Simulation summary

At the WC level, Al6PtRh5 in Cmmm, #65 shows a DOS within ~0.4 eV of E_F of 0.327 states/eV per atom. According to BLYP, Pt3NiSi8 in Pm-3m, #221 (+1.2% biaxial strain parallel to (110)) has a DOS within ~0.4 eV of E_F of 0.320 states/eV per atom. At the r2SCAN meta-GGA level, Co2Ru4Ni6Cu3 in C2/m (-2.25% uniaxial strain along [010]) shows a DOS within ~0.4 eV of E_F of 0.929 states/eV per atom, a spin polarization P close to the Fermi level of -30.02 % and a maximum local spin moment of 1.670 Bohr magnetons. According to DFT (PBEsol), ordered Ba0.5Sr0.5AgAs0.5Sb0.5 in Imm2, #44 has a DOS within ~0.4 eV of E_F of 0.152 states/eV per atom. At the DFT (PBEsol) level, Ni3Ir2CoSi6 in P4mm, #99 shows a DOS within ~0.4 eV of E_F of 0.518 states/eV per atom. According to r2SCAN+rVV10, Sn3SSe3Te2 in P3m1 (P3m1 order with 25% unlike pairs) has a DOS within ~0.4 eV of E_F of 0.232 states/eV per atom. At the DFT (PBEsol) level, GaNi9Sc2 in P4/mmm, #123 (+2.4% biaxial strain parallel to (001)) (remark: doubtful: the run may have ended in a false, metastable or unconverged electronic or spin state) shows a DOS within ~0.4 eV of E_F of 1.101 states/eV per atom, a maximum local spin moment of 0.000 Bohr magnetons, a total energy per atom referenced to zero strain of 7.604 meV atom⁻¹ and an average of the two in-plane principal stresses (tension taken as positive) of 3.421 GPa. According to r2SCAN meta-GGA, ordered Hf0.75Ti0.25RhSi in Cm, #8 has a DOS within ~0.4 eV of E_F of 0.606 states/eV per atom and a total-energy difference E − E(ordered Pm) of 0.901 meV atom⁻¹. At the DFT (PBEsol) level, In4Co3FeTi8 in P1, #1 shows a DOS within ~0.4 eV of E_F of 0.891 states/eV per atom. At the r2SCAN meta-GGA level, Y2LaO4 in Cmcm, #63 (-1.5% biaxial strain parallel to (001)) (remark: doubtful: the average over energy may be far from the value at the Fermi level itself, and can even change the other way) shows a DOS within ~0.4 eV of E_F of 0.196 states/eV per atom. At the DFT (PBEsol) level, In2Au in Pnma, #62 (-2% biaxial strain parallel to (001)) shows a DOS within ~0.4 eV of E_F of 0.370 states/eV per atom and an average of the two in-plane principal stresses (tension taken as positive) of -1.549 GPa. At the SCAN level, SnIr in R-3m, #166 shows a DOS within ~0.4 eV of E_F of 0.563 states/eV per atom. At the SCAN+rVV10 level, Al10WTi in P312, #149 (+0.5% biaxial strain parallel to (0001)) shows a DOS within ~0.4 eV of E_F of 0.350 states/eV per atom and a spin polarization P close to the Fermi level of -30.30 %. At the BEEF-vdW level, CuSnBaSe3 in P2_1/m, #11 shows a DOS within ~0.4 eV of E_F of 0.461 states/eV per atom. At the rev-vdW-DF2 level, Sn2Ag2Ca3As4 in P-3m1, #164 (-0.5% biaxial strain parallel to (0001)) shows a DOS within ~0.4 eV of E_F of 0.161 states/eV per atom, a total energy per atom referenced to zero strain of 0.643 meV atom⁻¹ and an average of the two in-plane principal stresses (tension taken as positive) of -0.706 GPa. At the DFT (PBEsol) level, GaAuLaCa in P-43m, #215 shows a DOS within ~0.4 eV of E_F of 0.749 states/eV per atom. According to r2SCAN meta-GGA, CuGa4MnSe8 in R3m (+4.5% biaxial strain in the (0001) plane, other dimensions held) has a DOS within ~0.4 eV of E_F of 0.193 states/eV per atom, a spin polarization P close to the Fermi level of 71.76 %, a maximum local spin moment of 4.184 Bohr magnetons, a total energy per atom referenced to zero strain of 41.65 meV atom⁻¹ and an average of the two in-plane principal stresses (tension taken as positive) of 6.184 GPa. At the DFT-LDA level, VMoP2 in P-3m1 shows a DOS within ~0.4 eV of E_F of 0.534 states/eV per atom. At the HSE06+D3(BJ) level, NbMo3Se6Te2 in P3m1 (-1.6% biaxial strain in the (0001) plane) (remark: doubtful: the average over energy may be far from the value at the Fermi level itself, and can even change the other way) shows a DOS within ~0.4 eV of E_F of 0.209 states/eV per atom. At the rev-vdW-DF2 level, NbSe2 in P63/mmc shows a DOS within ~0.4 eV of E_F of 0.619 states/eV per atom. At the r2SCAN meta-GGA level, Co5NiO8 in F-43m shows a DOS within ~0.4 eV of E_F of 0.586 states/eV per atom, a spin polarization P close to the Fermi level of -46.04 % and a maximum local spin moment of 2.989 Bohr magnetons. According to DFT (PBEsol), Al8AgNi6Pt in Cmmm, #65 has a DOS within ~0.4 eV of E_F of 0.377 states/eV per atom. At the HSE06 hybrid DFT level, Au3Ag4Zn2In3 in P3m1 shows a DOS within ~0.4 eV of E_F of 0.288 states/eV per atom. According to HSE06 hybrid DFT, ordered YAs0.5Sb0.5 in P6_3/mmc, #194 has a DOS within ~0.4 eV of E_F of 0.118 states/eV per atom.